Computed values

monoclinic Ba$_{2}$SrIrO$_{6}$ (C2/m), 300 K | r2SCAN | frequency below which heat is carried (50%): 57 cm-1 | frequency below which heat is carried (90%): 244 cm-1
PdF3 (P321), at 300 K | r2SCAN | frequency below which heat is carried (50%): 42 cm-1 | frequency below which heat is carried (90%): 129 cm-1
monoclinic Ca$_{2}$CrSbO$_{6}$ (P2$_{1}$/m), 300 K | r²SCAN+U | frequency below which heat is carried (50%): 84 cm-1 | frequency below which heat is carried (90%): 229 cm-1
hexagonal BaCa$_{3}$Se$_{4}$ (P6$_{3}$/mmc), 300 K | r²SCAN+rVV10 | frequency below which heat is carried (50%): 71 cm-1 | frequency below which heat is carried (90%): 124 cm-1
SrIn2Se2S2 (Cccm), at 600 K | r²SCAN+rVV10 | frequency below which heat is carried (50%): 34 cm-1 | frequency below which heat is carried (90%): 96 cm-1
TmCuB5O10 (Ibam), at 600 K | r2SCAN | frequency below which heat is carried (50%): 91 cm-1 | frequency below which heat is carried (90%): 700 cm-1
tetragonal Al$_{2}$TeSe$_{2}$ (I4$_{1}$md), 300 K | r²SCAN+rVV10 | frequency below which heat is carried (50%): 26 cm-1 | frequency below which heat is carried (90%): 105 cm-1
orthorhombic CaBiGaB$_{2}$O$_{7}$ (Cmm2), 600 K | r2SCAN | frequency below which heat is carried (50%): 66 cm-1 | frequency below which heat is carried (90%): 412 cm-1
rhombohedral Zn$_{2}$AlCr$_{3}$S$_{8}$ (R$\bar{3}$m), 600 K | r2SCAN | frequency below which heat is carried (50%): 58 cm-1 | frequency below which heat is carried (90%): 157 cm-1
Gd2WO6 (P212121), at 600 K | r2SCAN | frequency below which heat is carried (50%): 43 cm-1 | frequency below which heat is carried (90%): 113 cm-1
BaVOF4 (Fdd2), at 300 K | r²SCAN+U | frequency below which heat is carried (50%): 41 cm-1 | frequency below which heat is carried (90%): 166 cm-1
tetragonal MgMnGa$_{4}$Se$_{8}$ (P$\bar{4}$), 300 K | r²SCAN+rVV10 | frequency below which heat is carried (50%): 35 cm-1 | frequency below which heat is carried (90%): 74 cm-1
Mg(IO3)2 (P21), at 300 K | r2SCAN | frequency below which heat is carried (50%): 43 cm-1 | frequency below which heat is carried (90%): 112 cm-1
tetragonal V$_{3}$S (I$\bar{4}$2m), 600 K | r2SCAN | frequency below which heat is carried (50%): 80 cm-1 | frequency below which heat is carried (90%): 180 cm-1
alpha-silver antimony disulfide (C2/c), 300 K | r2SCAN | frequency below which heat is carried (50%): 22 cm-1 | frequency below which heat is carried (90%): 82 cm-1
Nb2O3 (R-3), at 300 K | r2SCAN | frequency below which heat is carried (50%): 62 cm-1 | frequency below which heat is carried (90%): 130 cm-1
rhombohedral Mn$_{3}$CrS$_{6}$ (R$\bar{3}$), 300 K | r2SCAN | frequency below which heat is carried (50%): 61 cm-1 | frequency below which heat is carried (90%): 154 cm-1
tetragonal GaSnMoO$_{6}$ (P4$_{2}$nm), 600 K | r²SCAN+U | frequency below which heat is carried (50%): 84 cm-1 | frequency below which heat is carried (90%): 235 cm-1
orthorhombic CuMnAsS$_{4}$ (Imma), 300 K | r2SCAN | frequency below which heat is carried (50%): 44 cm-1 | frequency below which heat is carried (90%): 138 cm-1
monoclinic InAlTe$_{3}$ (Cc), 600 K | r²SCAN+rVV10 | frequency below which heat is carried (50%): 25 cm-1 | frequency below which heat is carried (90%): 52 cm-1
cubic Sc$_{4}$C$_{3}$ (I$\bar{4}$3d), 300 K | r2SCAN | frequency below which heat is carried (50%): 118 cm-1 | frequency below which heat is carried (90%): 263 cm-1
monoclinic NaSr$_{2}$AlP$_{3}$ (C2/m), 600 K | r2SCAN | frequency below which heat is carried (50%): 36 cm-1 | frequency below which heat is carried (90%): 200 cm-1
trigonal Ba$_{2}$(BO$_{3}$)Br (P$\bar{3}$m1), 600 K | r2SCAN | frequency below which heat is carried (50%): 34 cm-1 | frequency below which heat is carried (90%): 116 cm-1
CrVS3 (P21/m), at 300 K | r2SCAN | frequency below which heat is carried (50%): 73 cm-1 | frequency below which heat is carried (90%): 170 cm-1